Calculated properties

| Compound | Symmetry | Case | Theory | Remark | Result | expt. |
|---|---|---|---|---|---|---|
| GaPtTi | #194 | - | r²SCAN | - | energy of formation -0.89 eV/atom | - |
| In<sub>4</sub>S<sub>3</sub> | #58 | - | r2SCAN+rVV10 | - | volume 25.3 Å³/atom | - |
| HgZrMgB<sub>3</sub> | #164 | - | r²SCAN | - | volume 12.8 Å³/atom | - |
| Al8OsW11O48 | P2 | - | r²SCAN | - | net moment 0.00 μB/atom | - |
| CoTe3 | Pnnm | (110) surface, slab: large | learned potential, on a structure that it relaxed and DFT didn't | - | adsorption energy of H by a learned potential, on a structure that it relaxed and DFT didn't -0.18 eV; adsorption energy of S by a learned potential, on a structure that it relaxed and DFT didn't -0.04 eV; adsorption energy of H less that of S by a learned potential, on a structure that it relaxed and DFT didn't -0.14 eV | - |
| AlCd | #194 | - | r²SCAN | - | shear modulus 24 GPa; Young's modulus 65 GPa | - |
| EuZn<sub>7</sub>Ni<sub>8</sub>C<sub>32</sub>N<sub>32</sub> | #5 | - | HSE | - | theoretical band gap 2.12 eV | - |
| RhScTe | #186 | (11-23)-oriented surface | r²SCAN | may be polar | surface energy 1.15 J/m2 | - |
| Ba<sub>4</sub>NaO<sub>4</sub> | #87 | - | r²SCAN | - | volume 23.7 Å³/atom | - |
| barium ruthenate | #201 | - | r²SCAN | - | energy of formation -1.88 eV/atom | - |
| spinel cadmium indium selenide | #227 | - | DD-r2SCANH with spin-orbit coupling | - | theoretical band gap 1.38 eV | CdIn2Se4 (α): band gap = 1.61 eV (83 K, indirect, unpolarized, photoconductivity) |
| Bi<sub>4</sub>InZr<sub>3</sub>Cs | #191 | - | r2SCAN+rVV10 | - | mean surface energy of the equilibrium shape 0.44 J/m²; share of the equilibrium shape on its main form of face 54 %; flatness of the equilibrium shape 2.71; elongation of the equilibrium shape 1; sphericity of the equilibrium shape 0.79; formation energy of a 5 nm particle -0.170 eV per atom | - |
| Mo<sub>5</sub>SiAs<sub>2</sub> | #140 | (001)-oriented surface | r²SCAN | - | work function 4.38 eV | - |
| AlB3O6 | P63/mmc | - | r2SCAN+rVV10 | - | volume 11.3 Å³/atom | - |
| CsWS3 | C2/m | (011) surface | r2SCAN+rVV10 | - | surface energy 0.24 J/m2 | - |
| Ag<sub>2</sub>GeTeS<sub>2</sub> | #44 | - | r2SCAN+rVV10 | - | energy of formation -0.20 eV/atom | - |